crystal & space group & case & theory & RPA energy released on O$_2$ uptake [eV per molecule] \\
\hline
triclinic Mg$_4$TiN$_4$ & #2 & - & the RPA on a reaction (on r2SCAN's orbitals) & 9.52 \\
triclinic LiCuZnIn$_2$Te$_5$ & #1 & reaction: uptake_O2 & the RPA on a reaction (on r2SCAN's orbitals) & 5.04 \\
tetragonal Cu$_3$NbTe$_4$ & #111 & - & the RPA on a reaction (on r2SCAN's orbitals) & 6.95 \\
HgAs2S4 & P21/c & - & the RPA on a reaction (on r2SCAN's orbitals) & 4.00 \\
trigonal ordered MoTe$_{1.5}$Se$_{0.5}$ & #156 & - & the RPA on a reaction (on r2SCAN's orbitals) & 4.94 \\